DFT results

1. Li3TaO4 [Pmn21]: PBEsol crystallographic density Dx 4.962 g cm⁻³, average nearest-neighbor distance ⟨dNN⟩ 1.896 Å, lattice constant a 6.568 Å, b-axis length 5.659 Å, average distance from the Ta site to its 4 nearest neighbors 1.864 Å
2. K2Cd3Ga3 [R3m]: PBEsol crystallographic density Dx 5.516 g cm⁻³, lattice constant a 5.101 Å, average distance from the Cd site to its 14 nearest neighbors 3.337 Å
3. Zn4S3Se [Pm]: PBEsol crystallographic density Dx 4.538 g cm⁻³, average nearest-neighbor distance ⟨dNN⟩ 2.334 Å, lattice constant a 9.135 Å, b-axis length 3.831 Å, c-axis lattice parameter 9.144 Å, angle β between the conventional lattice vectors a and c 93.03 degrees
4. TiTaNbN3 [C2/m]: r2SCAN crystallographic density Dx 9.745 g cm⁻³, average nearest-neighbor distance ⟨dNN⟩ 2.144 Å, lattice constant a 5.325 Å, b-axis length 9.302 Å, c-axis lattice parameter 5.318 Å, angle β between the conventional lattice vectors a and c 109.7 degrees